PBEsol on HSE06 geometries run on beta-Ga2O3 (C2/m), N_{O}-N_{O}, charge -1, spin 1/2, on the O site with 3 Ga at a mean 1.87 Å and the O site with 3 Ga at a mean 1.87 Å, about C2h symmetry, nucleus: Ga with 1 N at 1.85 Å and 3 O at 1.85 to 1.88 Å, 1.85 Å from the atom with the most spin, mean of 4 alike (remark: this charge is never the stable one) finished: ⁶⁹Ga quadrupole coupling constant = -26.0 MHz, N↑ − N↓ in the atom's Voronoi cell = 0.003 electrons
DD-PBE0 on HSE06 geometries run on Ga1 In1 O4 Zn1 (P2/m), Al_{Ga}-Vac_{Ga}, Ga and Zn ordered in rows, charge -2, spin 1/2, about Cs symmetry, nucleus: Ga with 4 O at 1.80 to 1.94 Å, 4.09 Å from the atom with the most spin, mean of 2 alike finished: ⁶⁹Ga quadrupole coupling constant = -31.1 MHz, N↑ − N↓ in the atom's Voronoi cell = 0.000 electrons
DD-PBE0 on HSE06 geometries run on wurtzite GaN (P63mc), Ge_{Ga}-Vac_{Ga}, charge -1, spin 1/2, about Cs symmetry, nucleus: Ga with 4 N at 1.92 to 1.97 Å, 1.92 Å from the atom with the most spin finished: ⁶⁹Ga quadrupole coupling constant = 14.0 MHz, N↑ − N↓ in the atom's Voronoi cell = -0.004 electrons